Calculated properties

A substitutional Sc impurity at the In site in ZnInGaO4 (indium gallium zinc oxide) (space group R3m, No. 160) (ordered model, q = 0, defect density 1e20 cm⁻³, orientational average) was studied in r²SCAN + T-matrix and Boltzmann transport (remark: this method missed its lab check; the real, disordered material conducts heat much less well), where its lattice contribution to thermal conductivity at 300 K including boundary scattering with Lb = 20 nm equals 5.52 W/m·K, its lattice contribution to thermal conductivity at 300 K including boundary scattering with Lb = 100 nm equals 9.79 W/m·K and its lattice contribution to thermal conductivity at 300 K including boundary scattering with Lb = 1000 nm equals 16.6 W/m·K.

Sr on Mg's site in MgO (space group Fm-3m) (neutral, 1e20 defects/cm³) was studied in HSE06 (partly with r²SCAN force constants) + T-matrix and Boltzmann transport (remark: the same calculation in r2SCAN missed its lab check), where its lattice contribution to thermal conductivity at 300 K including boundary scattering with Lb = 20 nm equals 16.0 W/m·K, its lattice contribution to thermal conductivity at 300 K including boundary scattering with Lb = 100 nm equals 24.0 W/m·K and its lattice contribution to thermal conductivity at 300 K including boundary scattering with Lb = 1000 nm equals 31.8 W/m·K.

A substitutional B impurity at the As site in ZB indium arsenide (-2 charge state, 1 × 10²⁰ defects per cm³, excluding phonon scattering by free carriers) was studied in PBEsol (partly with r²SCAN force constants) + T-matrix and Boltzmann transport (remark: the same calculation in r2SCAN missed its lab check on dopants that give free carriers; the defect's scattering is probably a little low; the host's gap nearly or wholly closes in this functional), where its lattice contribution to thermal conductivity at 300 K including boundary scattering with Lb = 20 nm equals 2.65 W/m·K, its lattice contribution to thermal conductivity at 300 K including boundary scattering with Lb = 100 nm equals 5.31 W/m·K and its lattice contribution to thermal conductivity at 300 K including boundary scattering with Lb = 1000 nm equals 10.1 W/m·K.

Within HSE06 (partly with r²SCAN force constants) + T-matrix and Boltzmann transport, a substitutional N impurity at the P site in zinc blende boron phosphide (space group F-43m, No. 216) (with 1 × 10²⁰ cm⁻³ of charge-neutral defects) (remark: the same calculation in r2SCAN missed its lab check) is found to have a κL (300 K, defect mass perturbation only) of 419 W/m·K and a κ_lat at 300 K with the defect modeled as a pure force-constant perturbation of 446 W/m·K.

Within r²SCAN + T-matrix and Boltzmann transport, a substitutional P impurity at the As site in cubic boron arsenide (space group F-43m, No. 216) (with 1 × 10²⁰ cm⁻³ of charge-neutral defects) (remark: this method missed its lab check) is found to have a lattice contribution to thermal conductivity at 300 K including boundary scattering with Lb = 20 nm of 20.5 W/m·K, a lattice contribution to thermal conductivity at 300 K including boundary scattering with Lb = 100 nm of 63.6 W/m·K and a lattice contribution to thermal conductivity at 300 K including boundary scattering with Lb = 1000 nm of 161 W/m·K.

A substitutional H impurity at the O site in bromellite (beryllium oxide) (defect charge -1, off-center H resembling an interstitial next to a vacancy, scattering by free carriers excluded, 1e20 defects per cm³, mean over crystal directions) was studied in PBEsol (partly with r²SCAN force constants) + T-matrix and Boltzmann transport (remark: the same calculation in r2SCAN missed its lab check on dopants that give free carriers; the defect's scattering is probably a little low), where its κ_lat at 300 K with the defect modeled as a pure force-constant perturbation equals 163 W/m·K.

A substitutional Ta impurity at the Al site in alpha-alumina (q = +2, w/o free-carrier scattering, directional avg.) was studied in HSE06 (partly with r²SCAN force constants) + T-matrix and Boltzmann transport (remark: the same calculation in r2SCAN missed its lab check on dopants that give free carriers; the defect's scattering is probably a little low; may not be converged in the phonon mesh), where its κph (T = 300 K, n_def = 1 × 10¹⁷ cm⁻³) equals 37.3 W/m·K, its phonon thermal conductivity at 300 K and a defect density of 1 × 10¹⁸ cm⁻³ equals 36.9 W/m·K, its lattice thermal conductivity at 300 K for a defect concentration of 1 × 10¹⁹ cm⁻³ equals 34.2 W/m·K, its lattice thermal conductivity at 300 K for a defect concentration of 1 × 10²⁰ cm⁻³ equals 24.3 W/m·K and its lattice thermal conductivity κL (300 K, 1e21 defects/cm³) equals 9.95 W/m·K.

A substitutional As impurity at the Ga site in monoclinic gallium oxide (octahedral Ga site, neutral charge state, defect concentration 1 × 10²⁰ cm⁻³, lattice parameters b < c < a) was studied in HSE06 (partly with r²SCAN force constants) + T-matrix and Boltzmann transport (remark: the same calculation in r2SCAN missed its lab check), where its a-axis phonon thermal conductivity at 300 K equals 11.1 W/m·K, its κL along b at 300 K equals 17.5 W/m·K and its lattice contribution to the thermal conductivity normal to both the a and b axes at 300 K equals 14.9 W/m·K.

The W interstitial in 4H-silicon carbide (polytype 4H, charge state 0, defect conc. 1E20/cm³, directional avg.) was studied in PBEsol (partly with r²SCAN force constants) + T-matrix and Boltzmann transport (remark: the same calculation in r2SCAN missed its lab check; from a small supercell, whose images affect the defect strongly; the force constants are rough), where its lattice thermal conductivity at 300 K with defect scattering from force-constant changes only (defect mass neglected) equals 219 W/m·K.

Sc on Si's site in β-Si3N4 (space group P63/m) (charge -1, no free-carrier scattering, averaged over directions) was studied in r²SCAN + T-matrix and Boltzmann transport (remark: this method missed its lab check on dopants that give free carriers; the defect's scattering is probably a little low; this method makes the pure crystal's conductivity far too high), where its κph (T = 300 K, n_def = 1 × 10¹⁷ cm⁻³) equals 204 W/m·K, its phonon thermal conductivity at 300 K and a defect density of 1 × 10¹⁸ cm⁻³ equals 198 W/m·K, its lattice thermal conductivity at 300 K for a defect concentration of 1 × 10¹⁹ cm⁻³ equals 160 W/m·K and its lattice thermal conductivity at 300 K for a defect concentration of 1 × 10²⁰ cm⁻³ equals 80.7 W/m·K.

A substitutional vanadium impurity in cubic diamond (carbon) (q = -1, S = 2/2, without phonon–carrier scattering, n_def = 1×10²⁰ cm⁻³) was studied in HSE06 (partly with r²SCAN force constants) + T-matrix and Boltzmann transport (remark: the same calculation in r2SCAN missed its lab check on dopants that give free carriers; leaves out scattering by the defect's spin or reorientation; from a small supercell, whose images affect the defect strongly), where its κL (300 K, defect mass perturbation only) equals 787 W/m·K and its κ_lat at 300 K with the defect modeled as a pure force-constant perturbation equals 765 W/m·K.

Al on Ge's site in diamond-cubic Ge (space group Fd-3m) (charge -1, no free-carrier scattering, 1e20 defects/cm³) was studied in HSE06 (partly with r²SCAN force constants) + T-matrix and Boltzmann transport (remark: the same calculation in r2SCAN missed its lab check on dopants that give free carriers), where its κL (300 K, defect mass perturbation only) equals 59.9 W/m·K and its κ_lat at 300 K with the defect modeled as a pure force-constant perturbation equals 59.1 W/m·K.

Within PBEsol (partly with r²SCAN force constants) + T-matrix and Boltzmann transport, a substitutional Mo impurity at the B site in c-boron nitride (+1 charge state with 2 unpaired e⁻, excluding scattering by free carriers) (remark: the same calculation in r2SCAN missed its lab check on dopants that give free carriers; the defect's scattering is probably a little low; leaves out scattering by the defect's spin or reorientation; from a small supercell, whose images affect the defect strongly) is found to have a κph (T = 300 K, n_def = 1 × 10¹⁷ cm⁻³) of 864 W/m·K, a phonon thermal conductivity at 300 K and a defect density of 1 × 10¹⁸ cm⁻³ of 833 W/m·K, a lattice thermal conductivity at 300 K for a defect concentration of 1 × 10¹⁹ cm⁻³ of 689 W/m·K, a lattice thermal conductivity at 300 K for a defect concentration of 1 × 10²⁰ cm⁻³ of 324 W/m·K and a lattice thermal conductivity κL (300 K, 1e21 defects/cm³) of 78.2 W/m·K.

A substitutional Cl impurity at the N site in wurtzite aluminum nitride (space group P6_3mc, No. 186) (charge state +2, free-carrier scattering neglected, defect concentration 1 × 10²⁰ cm⁻³, directionally averaged) was studied in PBEsol (partly with r²SCAN force constants) + T-matrix and Boltzmann transport (remark: the same calculation in r2SCAN missed its lab check on dopants that give free carriers; the defect's scattering is probably a little low), where its lattice contribution to thermal conductivity at 300 K including boundary scattering with Lb = 20 nm equals 25.6 W/m·K, its lattice contribution to thermal conductivity at 300 K including boundary scattering with Lb = 100 nm equals 50.2 W/m·K and its lattice contribution to thermal conductivity at 300 K including boundary scattering with Lb = 1000 nm equals 88.4 W/m·K.

A substitutional vanadium impurity at the Sn site in tetragonal rutile tin dioxide (+1 charge state, 1 × 10²⁰ defects per cm³, excluding phonon scattering by free carriers) was studied in PBEsol (partly with r²SCAN force constants) + T-matrix and Boltzmann transport (remark: the same calculation in r2SCAN missed its lab check on dopants that give free carriers; the defect's scattering is probably a little low; the change in the bonds probably reaches beyond the atoms calculated), where its lattice thermal conductivity perpendicular to the c axis at 300 K equals 26.0 W/m·K and its κph(300 K) along c equals 36.6 W/m·K.

A substitutional Ta impurity at the Ga site in zinc blende gallium phosphide (space group F-43m, No. 216) (neutral defect with 2 unpaired electrons, concentration 1 × 10²⁰ cm⁻³) was studied in r²SCAN + T-matrix and Boltzmann transport (remark: this method missed its lab check; leaves out scattering by the defect's spin or reorientation), where its κL (300 K, defect mass perturbation only) equals 37.3 W/m·K and its κ_lat at 300 K with the defect modeled as a pure force-constant perturbation equals 67.7 W/m·K.